DFT results

crystal	symmetry	method	crystal density [g/cc]	cohesive energy (E_coh) [eV/atom]	electronic density of states at the Fermi level N(E_F) [per eV per atom]
monoclinic MgW3H2	C2/m, monoclinic	DFT-r2SCAN	13.61	4.95	0.202